Task: estimate the PBEsol ΔSCF on r2SCAN+rVV10 geometries result for a surface Al atom (bonded to F and 3 N; 1.7 Å below the adsorbate-free surface's top heavy atom) beside intact adsorbed AlMe2Cl on AlN (0001) face with adsorbed fluorine (F/top-layer Al atomic ratio = 0.75) (adsorbed at an areal density of 1.00/nm²) (remark: its lab check passed, but had no case like this; the slab has an unscreened polarization field; the slab's own field lowers the top's lines by roughly 0.55 eV against the substrate's; its calibration, in a metal, may not carry over; at best metastable, as a reacted form is lower; a bond of the surface opens).
Answer: Al 2p3/2 core ionization energy (relative to the vacuum level of the surface with no adsorbate, calibrated using one experimental peak) 79.64 eV

Q: What does r2SCAN give for a Zn atom (neighbours O at 1.95, 1.99 and 2.19 Å; H at 1.57 Å; nearest metal Ga at 2.84 Å; 1.57 Å from the defect) at an O vacancy holding one H (charge -1; as H on metal; the missing O was bonded to 2 Ga and 1 Zn; nearest metals Ga at 1.5 Å, Ga at 1.6 Å, Zn at 2.0 Å, Ga at 3.5 Å and Zn at 3.5 Å) in amorphous multicomponent oxide with In, Ga and Zn cations in a mole ratio of 1:3:2 (remark: not checked against measurements; a learned potential made the glass; metals trap two of the electrons, and in HSE06 such forms are almost never as stable as charge +1; without the cell's charged background, about 0.2 eV higher per unit of positive charge; with the core hole its sign may differ)?
A: The initial-state Zn 1s binding energy relative to the average for zinc in the defect-free film is 0.34 eV and the initial-state Zn 1s core-level shift (CLS) from the same atom's binding energy in the pristine structure is 0.08 eV.

Q: What does RPBE on rescaled r2SCAN geometries give for the V_Si–P complex in Ir1 Si1 [Pnma, no. 62] (P with 6 Ir and 2 Si neighbors, including Si vacancy formation, chemical potentials from gaseous P2 for P and the pure element for Si) (remark: not checked against measurements)?
A: The E_sol (no ZPE) is -0.30 eV and the heat of solution with the ZPE correction calculated in r2SCAN is -0.26 eV.

Q: What does r2SCAN give for an O atom (bonded to 3 Ga and 1 Zn; 2.70 Å from the defect) at an O vacancy (charge 0; the missing O was bonded to 3 Ga; nearest metals Ga at 1.5 Å, Ga at 1.9 Å, Ga at 2.2 Å, Ga at 3.1 Å and Zn at 3.4 Å) in amorphous ternary oxide containing gallium and zinc in a mole ratio of 2 to 1 (remark: such values missed their lab check; a learned potential made the glass; includes a lasting rearrangement of the glass)?
A: The ¹⁷O NMR quadrupolar coupling parameter C_Q is 2.30 MHz and the quadrupole asymmetry parameter η is 0.37.

Task: estimate the optB86b-vdW on r2SCAN geometries result for vacancy-mediated migration of Mn in N3 Nb4 [I4/mmm, no. 139] (on the Nb sublattice, in a pair with one Nb vacancy).
Answer: μ(Mn) at the transition state 2.37 Bohr magnetons

Task: estimate the G0W0@ωB97X-D3(BJ)//ωB97X-D3(BJ) result for gaseous Sn(OH)2 (name: dihydroxotin) (remark: not checked against measurements).
Answer: binding energy of occupied level 8, counted from the highest, with levels of like energy grouped 29.9 eV

Task: estimate the HSE06+D3(BJ)//r2SCAN+rVV10 result for Ru_4 on the (101) surface of α-cristobalite SiO₂ bearing 4.9 Cl atoms per nm² (putative global minimum, unreacted with the surface) (remark: the same calculation in r2SCAN+rVV10 missed its lab check; may include a change of the surface itself; rests on an intact structure that is metastable against reacting with the surface).
Answer: −E_form per atom of the adsorbed cluster, relative to isolated adatoms (positive = stable) 1.69 eV, mean adsorption energy per atom relative to free atoms (positive = exothermic) 2.47 eV and ΔE of fission into supported clusters of size 2 and 2 4.27 eV

Q: What does r2SCAN give for an added Y atom in a-SiOCN (11% H) (for q = 0, averaged over cells with only the lowest-energy site of each counted) (remark: not checked against measurements; the glass is a bond-switching model; charge or spin leaves the guest in some cells)?
A: The E_sol vs. bulk Y is -0.36 eV and the solution energy referenced to the isolated Y atom is -4.47 eV.

Task: estimate the PBEsol result for the band of the Hf-O stretch of OH bonded to two Hf (one mode per cell) at the reacting site after the step O-H* + HfCl4 → O-HfCl3* + HCl on amorphous HfO2 with 6.7 OH per nm² (1.2 nm² cell) (remark: not checked against measurements; one small patch, and a learned potential made the glass; the product may have lower forms; less sure, as it couples to atoms that were held).
Answer: infrared band strength per cell for out-of-plane polarisation 4.7 km/mol

Task: estimate the r2SCAN with half a core hole result for an O atom (neighbours In at 2.09 Å (which has 5 O), Zn at 2.15 Å (4 O), Zn at 2.16 Å (5 O), In at 2.26 Å (6 O)) in amorphous In-Ga-Zn oxide (In:Ga:Zn = 5:1:6) (defect-free, quenched sample 5, 1 eV broadening, energy scale calibrated to ZnO's measured peak) (remark: such values missed their lab check; a learned potential made the glass).
Answer: O K-edge XANES onset energy at σ = 0.25 Mb 530.61 eV, normalized first moment of the O K-edge XAS spectrum over 528–548 eV 538.16 eV, oxygen K-edge absorption peak energy (1st of 4 peaks) 533.7 eV, hν at the 2nd of 4 O K-edge absorption maxima 537.9 eV, energy of the 3rd of 4 absorption maxima at the oxygen K edge 539.7 eV and X-ray absorption peak energy E_p (O K edge, 4th of 4 peaks) 543.5 eV

Task: estimate the RPBE//r2SCAN+rVV10 result for Br-terminated Si(100)-(2×1), one Br per dimer atom, after substituting F for 6.8 Br per nm² (simulation cell with a 1.18 nm² cross-section parallel to the surface) (remark: r2SCAN+rVV10 missed its lab check on level shifts).
Answer: vacuum level offset between the modified and unmodified surfaces (modified minus unmodified), referenced to the bulk-like region of the slab 0.78 eV

Task: estimate the rev-vdW-DF2 result for Ir(CH2CHCH)(CO)3 adsorbed on Ir(100) (remark: this method missed its lab check).
Answer: ΔE_form (ref. Ir(s), CH₄(g), H₂O(g), H₂(g)) 4.77 eV

Q: What does harmonic transition-state theory on RPBE//rev-vdW-DF2 give for RuH₂(PF₃)₂(a) → RuH(PF₃)₂(a) + H(a) on RuAl(110)-Al/Ru?
A: The base-10 logarithm of the per-site reverse rate constant in s⁻¹ at 300 °C and unit coverages is 10.6.

Task: estimate the DD-r2SCAN result for an O–H defect pair (O_{As}–Hᵢ) in zinc-blende GaAs (μ_tot(q = +2) = 0 μB, μ_tot(q = +1) = 1 μB) (remark: one charge is never the lowest (negative U); such values missed their lab check).
Answer: classical (Franck-Condon) emission energy for radiative electron capture at charge +2 0.30 eV and vertical absorption energy for exciting a valence band electron to the defect at charge +2 1.04 eV

Q: What does r2SCAN give for the (110) surface of RuTi [Pm-3m] (17.3 Å slab, relaxed in the 1×1 cell, cut between atomic planes 2.17 Å apart, with Ru and Ti outermost on both sides)?
A: The E_vac − E_F is 4.54 eV.

Task: estimate the rev-vdW-DF2 result for substitutional I at the Ni site 3.3 Å below the Ni/Si-terminated NiSi(010) surface (axes chosen so that b < a < c) (remark: this method missed its lab check on pure metals; metastable, as a structure with a displaced host atom lies over 1 eV lower).
Answer: formation energy of substitutional I on the Ni site, with μ_I from gas-phase HI − ½ H₂ and μ_Ni from ferromagnetic bulk Ni 5.74 eV